{"compound": "titanium aluminum platinum phosphide (TiAlPt10P2)", "space_group": "I4/mmm, No. 139", "method": "DFT (r2SCAN)", "density of states N(E) averaged over approximately EF ± 0.4 eV [states/eV per atom]": 0.414, "mixing energy relative to TiPt5P and AlPt5P in the P4/mmm structure [meV/atom]": 1.200}
{"compound": "intermetallic TiRu3Al2", "space_group": "Cmmm, No. 65", "system": "(010) surface plane, 12.7 Å thick film", "method": "DFT-PBEsol", "electron work function [eV]": 4.76}
{"compound": "Sc2IrCo", "space_group": "Fm-3m", "system": "(110) surface, 6.7 Å film", "method": "PET-OMat-S (machine-learned potential)", "specific surface energy [J m⁻²]": 1.69}
{"compound": "Cu4CoSi2S7", "space_group": "C2, No. 5", "method": "PBEsol+DMFT", "remark": "not the ground state", "largest screened d-shell local moment in the paramagnetic phase [μB]": 2.802, "max. instantaneous d moment [μB]": 2.852}
{"compound": "aluminum tetraoxycarbide", "space_group": "Cmc21, No. 36", "system": "Ni_{Al} (site 2 of 3), site fraction 1/24", "method": "r2SCAN+rVV10", "M_tot per cell [μB]": 3, "largest local magnetic moment (spin contribution) [μB]": 1.844}
{"compound": "B2 YAl", "system": "(110) surface plane, 5.0 Å thick film", "method": "DFT (r2SCAN)", "electron work function [eV]": 3.13}
{"compound": "NiGa2O4", "space_group": "I41/amd", "system": "Pb substituting for Ga, 1 in 8", "method": "DFT-PBEsol", "density of states N(E) averaged over approximately EF ± 0.4 eV [states/eV per atom]": 0.439, "spin polarization near the Fermi level [%]": -95.80, "M_tot per cell [μB]": 7.04, "largest local magnetic moment (spin contribution) [μB]": 1.417}
{"compound": "rhombohedral sodium azide", "method": "HSE12s", "theoretical Eg [eV]": 5.58}
{"compound": "CoPt3", "space_group": "I4/mmm", "system": "(100) surface, 3.8 Å film", "method": "DFT-PBEsol", "theoretical Eg [eV]": 0.00}
{"compound": "ZrAuIn", "space_group": "P-62m", "method": "DFT-PBEsol", "bulk modulus [GPa]": 133}
{"compound": "ordered PbS0.8Te0.2", "space_group": "Immm, No. 71", "system": "(010) surface plane, 12.1 Å thick film", "method": "hybrid DFT (HSE06)", "theoretical direct band gap [eV]": 1.679}
{"compound": "intermetallic Fe5NiAl6", "space_group": "Cmmm, No. 65", "method": "MS-PBEl", "magnetization M [μB/atom]": 0.18}
{"compound": "Hf4C2AsTe", "space_group": "P-6m2, No. 187", "method": "DFT-PBEsol", "cell volume per atom [Å3/atom]": 16.2}
{"compound": "cesium thallium vanadium selenide (Cs2TlVSe4)", "space_group": "I-42m, No. 121", "system": "(001) surface plane, 11.5 Å thick film", "method": "DFT (r2SCAN)", "E_vac − E_VBM [eV]": 5.03}
{"compound": "intermetallic TaW7", "space_group": "R-3m, No. 166", "system": "B_{i}^{0}, 32-atom supercell, W-rich conditions", "method": "DFT-PBEsol", "energy of formation [eV]": 2.17}
{"compound": "monoclinic HfO2", "space_group": "P21/c", "system": "(100) surface, 5.0 Å film", "method": "DFT (LDA)", "theoretical Eg [eV]": 3.56, "experiment": "bulk HfO2 (monoclinic, P21/c): band gap = 5.7 eV"}
{"compound": "Bi3AsS3", "space_group": "P21/m, No. 11", "system": "(010) surface plane, 4.1 Å thick film", "method": "DFT (LDA)", "remark": "doubtful: it includes the strain energy of another functional's geometry", "specific surface energy [J m⁻²]": 0.46}
{"compound": "intermetallic BaSr2Cu", "space_group": "R-3m, No. 166", "method": "DFT (r2SCAN)", "density of states N(E) averaged over approximately EF ± 0.2 eV [states/eV per atom]": 1.052, "mean carrier speed at the Fermi energy [10⁵ m/s]": 2.604}
{"compound": "ordered Cd0.125Hg0.25Zn0.625S", "space_group": "P3m1, No. 156", "system": "Se_{S} (site 5 of 8), site fraction 1/24", "method": "MS-B86bl", "remark": "doubtful: it includes the strain energy of another functional's geometry", "substitution energy E_sub [eV]": 0.10}
{"compound": "TiNbGe", "space_group": "P4/nmm", "method": "WC", "remark": "doubtful: it includes the strain energy of another functional's geometry", "E_f [eV atom⁻¹]": -0.54}
{"compound": "Th2NSbO", "space_group": "I-4m2, No. 119", "method": "DFT-PBEsol", "remark": "without LO-TO splitting", "ω_max(Γ) [cm-1]": 489}
{"compound": "intermetallic Ta3V8Au", "space_group": "P3m1, No. 156", "system": "v_{V}^{0} (site 3 of 4), 36-atom host supercell", "method": "DFT (r2SCAN)", "density of states N(E) averaged over approximately EF ± 0.4 eV [states/eV per atom]": 1.016}
{"compound": "CsAgBiCl6", "space_group": "C2", "method": "DFT (r2SCAN)", "remark": "doubtful: the average over energy may be far from the value at the Fermi level itself, and can even change the other way", "density of states N(E) averaged over approximately EF ± 0.2 eV [states/eV per atom]": 0.605}
{"compound": "intermetallic Ni3Ga2Al", "space_group": "P4/mmm, No. 123", "method": "DFT (r2SCAN)", "cell volume per atom [Å3/atom]": 11.9}
{"compound": "potassium astatide", "space_group": "Fm-3m, No. 225", "system": "H_{i}^{0}, 32-atom host supercell", "method": "DFT (LDA)", "M_tot per cell [μB]": 1}
{"compound": "yttrium copper tungsten oxide (YCuW2O8)", "space_group": "P-1, No. 2", "method": "DFT-PBEsol", "median ħω of optical transitions [eV]": 5.945}
{"compound": "iron metagermanate clinopyroxene", "system": "(001) surface plane, 10.0 Å thick film", "method": "HSE12", "largest local magnetic moment (spin contribution) [μB]": 3.600}
{"compound": "palladium thallium selenide (Pd2TlSe3)", "space_group": "P-3m1, No. 164", "method": "hybrid DFT (HSE06)", "remark": "doubtful", "theoretical largest Eg near the Fermi energy [eV]": 0.713, "theoretical E_LUMO − E_HOMO [eV]": 0.713}
{"compound": "AgIn5", "space_group": "Cmmm", "system": "(010) surface, 6.5 Å film", "method": "DFT-PBEsol", "remark": "doubtful", "electron work function [eV]": 4.27}
{"compound": "hafnium niobium nitride (Hf4NbN4)", "space_group": "I4/m, No. 87", "system": "H_{i}^{0}, pure-element reservoirs, 36-atom supercell", "method": "vdW-DF3-opt1", "remark": "doubtful: it includes the strain energy of another functional's geometry", "energy of formation [eV]": -0.64}
{"compound": "scandium titanium nitride (Sc4TiN4)", "space_group": "I4/m, No. 87", "system": "La_{Sc}, site fraction 1/16", "method": "r2SCAN+SOC", "density of states N(E) averaged over approximately EF ± 0.4 eV [states/eV per atom]": 0.426}
{"compound": "ordered In0.5Al0.5Sb", "space_group": "R3m, No. 160", "system": "Ge_{Al} (site 2 of 2), site fraction 1/8", "method": "hybrid DFT (HSE06)", "remark": "doubtful", "M_tot per cell [μB]": 0.250, "largest local magnetic moment (spin contribution) [μB]": 0.033}